First-principles data

crystal; case; theory; remark; result
gallium zinc oxide (amorphous, 1 Ga per 2 Zn); O atom (bonded to 2 Ga and 1 Zn at 1.86 to 2.10 Å), defect-free, quenched sample 6; HSE06 on r²SCAN geometries; "such values missed their lab check; a learned potential made the glass"; quadrupole coupling C_Q of ¹⁷O 6.44 MHz
gallium zinc oxide (amorphous, 5 Ga per 1 Zn); "O atom (bonded to 3 Ga; 2.99 Å from the defect) (the higher in coupling of 2 such) at interstitial H (charge -1; as H on metal; nearest metals Ga at 1.6 Å, Zn at 1.9 Å, Ga at 3.0 Å, Ga at 3.2 Å and Ga at 3.2 Å)"; r²SCAN; "such values missed their lab check; a learned potential made the glass; usually not the lowest form at this charge"; "quadrupole coupling C_Q of ¹⁷O 4.53 MHz; field-gradient asymmetry η 0.69"
gallium zinc oxide (amorphous, 1 Ga per 1 Zn); "O atom (bonded to 1 Ga and 2 Zn; 3.34 Å from the defect) at an O vacancy (charge +2; the missing O was bonded to 4 Zn; nearest metals Zn at 2.3 Å, Zn at 2.5 Å, Zn at 2.7 Å, Zn at 2.7 Å and Ga at 3.3 Å)"; r²SCAN; "such values missed their lab check; a learned potential made the glass"; "quadrupole coupling C_Q of ¹⁷O 5.53 MHz; field-gradient asymmetry η 0.82"
indium gallium oxide (amorphous, 1 In per 1 Ga); "O atom (bonded to 1 In and 2 Ga; 2.55 Å from the defect) at an O vacancy with one H 3.2 Å away (charge -1; as H on metal; the missing O was bonded to 3 In and 1 Ga; the metals nearest to the vacant site are Ga at 1.7 Å, In at 1.8 Å, In at 2.5 Å, Ga at 3.6 Å and Ga at 3.7 Å)"; HSE06 on r²SCAN geometries; "such values missed their lab check; a learned potential made the glass; metals trap two of the electrons, and in HSE06 such forms are almost never as stable as charge +1"; quadrupole coupling C_Q of ¹⁷O 4.71 MHz